Calculated properties

cubic ordered Ba0.25Ca0.75O in Pm-3m, #221; PET-OMAD-S (machine-learned potential) (remark: doubtful: the cell and its end members may not have kept one structure); BaO–CaO mixing energy (Fm-3m endmembers as reference): 181.7 meV per atom